compound; space group; system; functional; remark; result
Pd₈AuGe₂; No. 12; under biaxial strain of -3% in the (001) plane; PBEsol; -; "density of states within about 0.4 eV of the Fermi level 0.478 states/eV per atom; energy relative to the unstrained cell 17.93 meV/atom; mean in-plane stress, positive in tension -5.902 GPa"
HfSc₅Ru₈In₂; No. 10; -; optB86b-vdW; -; density of states within about 0.4 eV of the Fermi level 0.839 states/eV per atom
Sb2AsTe; C2/m; P2/m order with 50% unlike pairs; r2SCAN; doubtful: a label or description may not fit the structure that was computed; "density of states within about 0.4 eV of the Fermi level 0.560 states/eV per atom; energy relative to the R-3m order 1.049 meV/atom"
Mn₂Co₃Si; No. 65; under biaxial strain of -1.5% in the (001) plane; PBEsol; -; "density of states within about 0.4 eV of the Fermi level 0.588 states/eV per atom; spin polarisation near the Fermi level 63.44 %; largest spin moment on one atom 2.884 μB; energy relative to the unstrained cell 5.028 meV/atom; mean in-plane stress, positive in tension -4.962 GPa"
Ti₂FeAuCo₂Al₂; No. 115; under biaxial strain of +1.5% in the (001) plane; AM05; -; "density of states within about 0.4 eV of the Fermi level 0.679 states/eV per atom; largest spin moment on one atom 0.947 μB"
Ti₃ZrS₃Se₅; No. 8; at 2 gigapascals; r²SCAN+D3(BJ); doubtful: the average over energy may be far from the value at the Fermi level itself, and can even change the other way; density of states within about 0.4 eV of the Fermi level 0.239 states/eV per atom
Pt3ZrTeSe7; P3m1; +3% uniaxial strain along [11-20]; rev-vdW-DF2; -; "density of states within about 0.4 eV of the Fermi level 0.324 states/eV per atom; energy relative to the unstrained cell 6.780 meV/atom; uniaxial stress, positive in tension 3.215 GPa"
AuAgNi₆In₄; No. 156; -; PBEsol; -; density of states within about 0.4 eV of the Fermi level 0.586 states/eV per atom
Pd₃Pt₃Ge₈; No. 6; Pm ordered phase, 75% dissimilar pairs; r2SCAN; -; "density of states within about 0.4 eV of the Fermi level 0.338 states/eV per atom; energy relative to the P2/m order with 100% unlike pairs -2.653 meV/atom"
V₄S₂Te₃Se₃; No. 6; -; LDA; -; "density of states within about 0.4 eV of the Fermi level 0.699 states/eV per atom; spin polarisation near the Fermi level -11.93 %; largest spin moment on one atom 0.637 μB"
Hf₄NbWN₆; No. 38; -; rMS-RPBEl; -; density of states within about 0.4 eV of the Fermi level 0.310 states/eV per atom
TaWMo2Se8; P-6m2; -; GFN1-xTB (tight binding); doubtful: it relaxed to a cell whose proportions differ from the given one's by over 8%; density of states within about 0.4 eV of the Fermi level 0.367 states/eV per atom